Computed values

YIn2S3 [P-3m1] by r2SCAN meta-GGA → lowest optical phonon at the zone centre (negative if imaginary) -59.10 cm⁻¹
Na2K2SeTe [P4mm] by DFT-LDA → lowest optical phonon at the zone centre (negative if imaginary) 70.30 cm⁻¹
PdY [Cmcm] by MEAM (force field) → lowest optical phonon at the zone centre (negative if imaginary) 12.26 cm⁻¹
AgCs5Cl4 [I4/mmm], using the Cs5AgBr4 cell parameters by r2SCAN meta-GGA → lowest optical phonon at the zone centre (negative if imaginary) 17.08 cm⁻¹, mean electronic relative permittivity 2.663, long-wavelength refractive index (mean over directions) 1.632